First-principles data

Within DFT (r2SCAN), the Ca5Ge3 (112) surface in I4/mcm, tetragonal (terminated by a half layer of Ca, with Ca beneath) is found to have an E_vac − EF of 2.4 eV.